When the Fe3 Mn1 Pd1 Pt1 (110) surface (Pmm2) (6.4 Å thin film) is calculated with HSE, the density of states within about 0.2 eV of the Fermi level is 0.330 states/eV per atom, the spin polarisation near the Fermi level is -26.28 % and the largest spin moment on one atom is 4.282 μB.
When neutral V_Al (next to 8 Al, 2 Mo and 2 W) in Al9 Mo1 Ti1 W1 (Fmm2) (36-atom supercell, referenced to the pure elements) is calculated with r²SCAN, the defect formation energy is 1.1 eV.
We ran PET-OMat-S (machine-learned potential) on Cr3 Nb2 Ta2 (P3m1) and found that its transverse speed of sound in a polycrystal is 2.765 km/s and its elastic Debye temperature is 369.6 K.
We ran r²SCAN+rVV10 on the Cd4 Hg1 S4 Te1 (100) surface (Imm2) (4.2 Å thin film) (remark: doubtful: it includes the strain energy of another functional's geometry) and found that its surface energy is 0.4 J/m².
We ran r²SCAN on a neutral Hf vacancy in a sheet of Hf2SnS6 (36-atom cell) and found that its electron affinity is 5.6 eV.
When the Au3 Rb1 Si1 (11-20) surface (R3m) (6.8 Å thin film) is calculated with GGA-PBEsol, the computed band gap is 0.2 eV.
When neutral V_Te (site 4 of 8) in Hg5 Te8 Zn3 (P1) (calculated in a cell of 32 atoms) is calculated with HSE, the computed widest gap near the Fermi level is 1.070 eV and the computed gap between filled and empty levels is 1.070 eV.
We ran HSE on N_O (next to 2 Ge) in Ba2 Cu1 Ge2 O7 (P-42₁m) (1 of 28 replaced) (remark: doubtful) and found that its computed widest gap near the Fermi level is 1.796 eV.